Simulation summary

Within PBEsol on HSE06 geometries, Zn on Ga's site next to Zn on Ga's site in InGaZnO4 [P2/m] (Ga and Zn ordered in rows, charge -1, spin 1/2, about Cs symmetry, nucleus: In with 6 O at 2.16 to 2.21 Å, 3.28 Å from the atom with the most spin) (remark: the isotropic part lacks core polarization) is found to have an isotropic ¹¹⁵In hyperfine coupling a of -17.3 MHz and an axial ¹¹⁵In hyperfine coupling b (A∥ = a + 2b) of 0.14 MHz.

Within PBEsol on HSE06 geometries, an Y substitutional on In in c-In2O3 (charge +1, spin 1/2, on the In site with 6 O at a mean 2.19 Å, about C2 symmetry, nucleus: In with 6 O at 2.15 to 2.18 Å, 2.15 Å from the atom with the most spin) (remark: the isotropic part lacks core polarization) is found to have an isotropic ¹¹⁵In hyperfine coupling a of -135 MHz and an axial ¹¹⁵In hyperfine coupling b (A∥ = a + 2b) of -2.43 MHz.